Calculated properties

YAuZn2Al (Imm2)
functional: r2SCAN
wavelength of the reflectance dip: 410 nm
reflectance at the dip minimum: 44 %